Computed values

We ran RPBE at r2SCAN's lattice on Sr on Hf's site next to interstitial H in HfO2 (space group Pca21) (charge -3, C1 symmetry, local vibrational mode: the 2nd highest of 3) and found that its harmonic vibrational frequency is 1282 cm^-1.
When an ordered monolayer of the aminosilane C16H37NSi (O-H* + R-SiMe2(NMe2) → O-SiMe2R* + HNMe2, R = dodecyl) on α-quartz SiO2(10-10) with 7.6 vicinal silanols per nm² (areal density 2.55 nm⁻², 2-molecule supercell) is calculated with rev-vdW-DF2 (remark: this kind of calculation missed its lab check; such tilts were far too large), the average inclination of the tails to the substrate normal is 59 deg.